First-principles data

CaWO4 (I41/a) by DFT-PBEsol -> strong-absorption edge at α = 10 × 10⁴ cm⁻¹ 4.429 eV, R at 589 nm 15.07 %, n(589 nm) 2.269, Im(ñ) at 589 nm 0.000, n(193 nm) 2.249, Im(ñ) at 193 nm 0.928 [experimental value: refractive index 1.92 (at 430 nm)]
RuCu2O2F4 (C2/m, monoclinic), at the lattice parameters of RuAg2O2F4 by DFT-HSE06 -> strong-absorption edge at α = 10 × 10⁴ cm⁻¹ 1.542 eV, R at 589 nm 50.20 %, n(589 nm) 3.239, Im(ñ) at 589 nm 2.837, n(193 nm) 1.518, Im(ñ) at 193 nm 0.415
Ag3P11 (Cm, monoclinic) by DFT-HSE06 -> strong-absorption edge at α = 10 × 10⁴ cm⁻¹ 2.393 eV, R at 589 nm 34.23 %, n(589 nm) 3.815, Im(ñ) at 589 nm 0.137, n(193 nm) 1.937, Im(ñ) at 193 nm 2.294
Y5Ga3N8 (C222, orthorhombic), at the lattice parameters of Sc5Ga3N8 by DFT-PBEsol -> strong-absorption edge at α = 10 × 10⁴ cm⁻¹ 2.100 eV, R at 589 nm 28.83 %, n(589 nm) 3.244, Im(ñ) at 589 nm 0.471, n(193 nm) 2.633, Im(ñ) at 193 nm 1.318
chalcopyrite copper gallium diselenide, (110) in-plane biaxial strain of +0.8% by DFT-r2SCAN -> strong-absorption edge at α = 10 × 10⁴ cm⁻¹ 1.808 eV, R at 589 nm 34.76 %, n(589 nm) 3.458, Im(ñ) at 589 nm 1.152, n(193 nm) 2.055, Im(ñ) at 193 nm 1.873 [experimental value: unstrained CuGaSe2 (I-42d): refractive index 2.97 (single crystal, at 810 nm, at 1.53 eV)]
TaReTe4 (Pmmn, orthorhombic) by DFT-HSE06 -> strong-absorption edge at α = 10 × 10⁴ cm⁻¹ 1.371 eV, R at 589 nm 41.47 %, n(589 nm) 4.393, Im(ñ) at 589 nm 0.967, n(193 nm) 1.527, Im(ñ) at 193 nm 2.391
phosphorus trifluoride (Ama2, orthorhombic) by evGW@r²SCAN -> strong-absorption edge at α = 10 × 10⁴ cm⁻¹ 11.64 eV, R at 589 nm 2.021 %, n(589 nm) 1.331, Im(ñ) at 589 nm 0.000, n(193 nm) 1.378, Im(ñ) at 193 nm 0.000
Cu2InAlSe4 (Aem2, orthorhombic) by AK13 -> strong-absorption edge at α = 10 × 10⁴ cm⁻¹ 1.429 eV, R at 589 nm 19.18 %, n(589 nm) 2.396, Im(ñ) at 589 nm 0.570, n(193 nm) 2.491, Im(ñ) at 193 nm 1.339
lithium arsenate (P-43n, cubic), (001) plane strained biaxially by +3%, remaining dimensions unchanged by DFT-PBEsol -> strong-absorption edge at α = 10 × 10⁴ cm⁻¹ 4.618 eV, R at 589 nm 8.766 %, n(589 nm) 1.841, Im(ñ) at 589 nm 0.000, n(193 nm) 1.871, Im(ñ) at 193 nm 0.790
β-copper gallium oxide, uniaxial [001] strain of -1.6% by DFT-HSE06 -> strong-absorption edge at α = 10 × 10⁴ cm⁻¹ 2.779 eV, R at 589 nm 15.69 %, n(589 nm) 2.262, Im(ñ) at 589 nm 0.303, n(193 nm) 1.919, Im(ñ) at 193 nm 0.713
Ag2BiSbS2Cl4 (Amm2, orthorhombic) by BEEF-vdW -> strong-absorption edge at α = 10 × 10⁴ cm⁻¹ 2.442 eV, R at 589 nm 27.57 %, n(589 nm) 3.206, Im(ñ) at 589 nm 0.129, n(193 nm) 1.518, Im(ñ) at 193 nm 1.503
BaAgPSe4 (I-4, tetragonal) by MGGAC -> strong-absorption edge at α = 10 × 10⁴ cm⁻¹ 3.448 eV, R at 589 nm 16.54 %, n(589 nm) 2.371, Im(ñ) at 589 nm 0.001, n(193 nm) 1.820, Im(ñ) at 193 nm 1.137
PbTiAs2O8 (C2/m, monoclinic), at the lattice parameters of BaTiAs2O8 by DD-PBE0 -> strong-absorption edge at α = 10 × 10⁴ cm⁻¹ 5.371 eV, R at 589 nm 9.879 %, n(589 nm) 1.917, Im(ñ) at 589 nm 0.000, n(193 nm) 2.206, Im(ñ) at 193 nm 0.834
Rb2Al2Se3S (Pm, monoclinic) by DFT-PBEsol -> strong-absorption edge at α = 10 × 10⁴ cm⁻¹ 3.844 eV, R at 589 nm 13.81 %, n(589 nm) 2.183, Im(ñ) at 589 nm 0.000, n(193 nm) 2.030, Im(ñ) at 193 nm 1.797
LaAlTa2O8 (P2, monoclinic) by DFT-HSE06 -> strong-absorption edge at α = 10 × 10⁴ cm⁻¹ 5.680 eV, R at 589 nm 13.47 %, n(589 nm) 2.159, Im(ñ) at 589 nm 0.000, n(193 nm) 3.017, Im(ñ) at 193 nm 0.816
Cd5MgSSe5 (P3m1, trigonal) by DFT-PBEsol -> strong-absorption edge at α = 10 × 10⁴ cm⁻¹ 2.551 eV, R at 589 nm 23.10 %, n(589 nm) 2.801, Im(ñ) at 589 nm 0.351, n(193 nm) 1.977, Im(ñ) at 193 nm 2.072